fluorinated monoclinic-phase HfO2(-111) in a rearranged configuration with surface fluorine, at an adsorbed HF loading of 1.5/nm², periodic surface cell, 1.31 nm² in area | r²SCAN+rVV10 (remark: a rebuilt layer, which a real surface needn't reach) | Bader charge before modification (mean), lifted surface O bonded to 2 added H -1.33 e | mean q_Bader(O) after modification, lifted surface O bonded to 2 added H atoms -1.24 e | average length on the unmodified surface of the back bonds to Hf that stay intact, for surface O later lifted and bonded to 2 added H 2.018 angstrom | avg. O–Hf backbond length, post-modification (intact bonds only, raised surface O with 2 added H attached) 2.220 angstrom